Within TASK, a Si dangling bond (backed by three Si, a centre of the Pb family) near the interface of structural model 2 of the Si(001)/SiO$_{2}$ interface (1.1 Å into the Si from interface 1) (remark: one site in one model; shallow levels aren't counted) is found to have a ground-state charge state in the p-type limit (E$_{F}$ at the Si VBM) of 0.00 e and a stable charge state at the Si CBM of -1 e.